Calculated properties

Task: estimate the r2SCAN+U+rVV10 result for CuUCl6 in C2/m.
Answer: ⟨q_Bader⟩(Cu) 0.73 e, ⟨q_Bader⟩(U) 2.48 e and ⟨q_Bader⟩(Cl) -0.54 e

Task: estimate the r2SCAN result for Cs3BiF7 in Cm.
Answer: number of 5p electrons per cesium atom in filled states 5.9, VBM-referenced center of mass of the occupied Cs 5p partial DOS -6.57 eV, number of 6s electrons per bismuth atom in filled states 1.5, VBM-referenced center of mass of the occupied Bi 6s partial DOS -8.11 eV, number of 6p electrons per bismuth atom in filled states 0.9 and VBM-referenced center of mass of the occupied Bi 6p partial DOS -4.58 eV